{"compound": "reaction Ru(EtCp)2* + H* → Ru(EtCp)* + EtCpH* on Ru(0001)", "system": "EtCpH: 1-ethylcyclopentadiene", "method": "rev-vdW-DF2", "remark": "this method missed its lab check; the path may rise further; only an estimate, as no saddle converged", "energy barrier measured from the isolated adsorbed reactants [eV]": 1.51}
{"compound": "reaction Rh(acac)* + O* → Rh(CH3C(O)CHC(CH2)O)* + OH* on Rh(111)", "system": "acac: acetylacetonate", "method": "r2SCAN+rVV10//rev-vdW-DF2", "remark": "the same calculation in rev-vdW-DF2 missed its lab check; the barrier may be too low, as DFT didn't follow the whole path; the slab's lower magnetic state isn't used", "energy barrier measured from the isolated adsorbed reactants [eV]": 0.98}
{"compound": "reaction Mo((CH3)3CN)2Cl2* + Al(CH3)2* → Mo((CH3)3CN)2Cl* + Al(CH3)2Cl* on Mo(110)", "method": "r2SCAN+rVV10//rev-vdW-DF2", "remark": "the same calculation in rev-vdW-DF2 missed its lab check; a lower path, on which other bonds change too, may exist; the barrier may be far too high, as the path may not begin at the reactant's lowest pose; further bonds break past the saddle", "energy barrier measured from the isolated adsorbed reactants [eV]": 0.68}
{"compound": "the reaction H2O* + F* → HF* + OH* on W(110)", "method": "optB88-vdW//rev-vdW-DF2", "remark": "the same calculation in rev-vdW-DF2 missed its lab check; a lower minimum lies just before the saddle", "energy barrier measured from the isolated adsorbed reactants [eV]": 0.49}
{"compound": "the reaction Ir(CH2CHCHCH2)(Cp)* + O* → Ir(CH2CHCHCH2)* + cyclo[CH(O)CHCHCHCH]* on Ir(111)", "method": "optB88-vdW//rev-vdW-DF2", "remark": "the same calculation in rev-vdW-DF2 missed its lab check; the path may rise further; only an estimate, as no saddle converged", "energy barrier measured from the isolated adsorbed reactants [eV]": 1.01}
{"compound": "the reaction Cu(hfac)* + H* → Cu* + Hhfac* on Al-terminated θ-CuAl2(001)", "system": "Hhfac: hexafluoroacetylacetone (enol), hfac: hexafluoroacetylacetonate", "method": "optB88-vdW//rev-vdW-DF2", "remark": "the same calculation in rev-vdW-DF2 missed its lab check; a lower path, on which other bonds change too, may exist", "energy barrier measured from the isolated adsorbed reactants [eV]": 1.66}
{"compound": "surface step CH₃CH* + O* → CH₃C* + OH* on the (0001) face of cobalt", "method": "r2SCAN+rVV10//rev-vdW-DF2", "remark": "the same calculation in rev-vdW-DF2 missed its lab check; its magnetic state may differ from rev-vdW-DF2's", "energy barrier measured from the isolated adsorbed reactants [eV]": 1.10}
{"compound": "surface step NiCl* + H* → Ni* + HCl* on the Ni(111) surface", "method": "rev-vdW-DF2", "remark": "this method missed its lab check; probably too high; only an estimate, as no saddle converged; the top lies below the separated reactants or products", "energy barrier measured from the isolated adsorbed reactants [eV]": 1.65}
{"compound": "reaction Si2H6* + Cl* → SiH3SiH2* + HCl* on Mo/Si-terminated tetragonal MoSi2(110)", "method": "optB88-vdW//rev-vdW-DF2", "remark": "the same calculation in rev-vdW-DF2 missed its lab check; an adsorbate has partly split", "energy barrier measured from the isolated adsorbed reactants [eV]": 1.16}
{"compound": "reaction Ti(N(CH3)2)2(NH)* + H* → Ti(N(CH3)2)(NH)* + HN(CH3)2* on N/Ti-terminated TiN(100)", "method": "RPBE//rev-vdW-DF2", "remark": "the saddle is only one stage's, and another may be higher; DFT didn't follow the whole path", "energy barrier measured from the isolated adsorbed reactants [eV]": 1.18}
{"compound": "Al(CH₃)₂Cl* + TiCl₄* -> Al(CH₃)₂Cl₂* + TiCl₃* on Al-terminated Al₃Ti (110)", "method": "rev-vdW-DF2", "remark": "this method missed its lab check; an adsorbate has partly split; close to its periodic image, so may depend on the cell's size", "energy barrier measured from the isolated adsorbed reactants [eV]": 1.08}
{"compound": "surface step Cu(C₂H₅)* + H* → Cu* + C₂H₆* on the Cu(111) surface", "method": "rev-vdW-DF2", "remark": "this method missed its lab check; the saddle is only one stage's, and another may be higher; DFT didn't follow the whole path", "energy barrier measured from the isolated adsorbed reactants [eV]": 0.69}